Computed values

| formula | system | theory | remark | result |
|---|---|---|---|---|
| thermal ALD of RuAl on Al-terminated RuAl(100) using RuCl₄, Al(CH₃)₂Cl and H₂ in sequence | doses: 10 Pa for 2 s then 100 Pa for 10 s then 100 Pa for 10 s, with 5 s purges | a mean-field microkinetic model on rev-vdW-DF2 (worse than guessing on published processes) | this model missed its lab check; growth from the precursor alone may be false; saturation is unsure, as dense layers rebuild the surface; no growth of RuAl, with solid C favoured; that may be false, as this functional puts deposition too far uphill | net per-cycle Al growth at 100 °C 0.00 atoms/nm²; net per-cycle Ru growth at 100 °C 0.00 atoms/nm² |
| thermal ALD of IrAl on Al/Ir-terminated IrAl(110) from IrCp(CO)2, then AlCl3, then H2 | doses: 10 Pa for 2 s then 100 Pa for 10 s then 100 Pa for 10 s, with 5 s purges | a mean-field microkinetic model on optB88-vdW//rev-vdW-DF2 (worse than guessing on published processes) | this model missed its lab check; the model has no sink for the precursor's carbon, so any that stays limits growth; no growth of IrAl, with solid C favoured; that may be false, as this functional puts deposition too far uphill; not yet steady | net per-cycle Al growth at 100 °C -0.018 atoms/nm²; net per-cycle Ir growth at 100 °C 0.042 atoms/nm² |